Computed values

Q: What does HSE06 on r2SCAN geometries give for an In atom (bonded to 5 O; to 6 O without the defect; 2.56 Å from the defect) at an O vacancy (charge +2; the missing O was bonded to 3 In and 1 Ga; nearest metals Ga at 2.1 Å, In at 2.3 Å, In at 2.6 Å, In at 2.6 Å and Ga at 3.3 Å) in reduced-density amorphous InGaZnO₄ (ρ = 5.53 g cm⁻³) (remark: such values missed their lab check, which had only other elements; a learned potential made the glass; includes a lasting rearrangement of the glass)?
A: The quadrupole coupling constant C_Q of ¹¹⁵In is 130 MHz.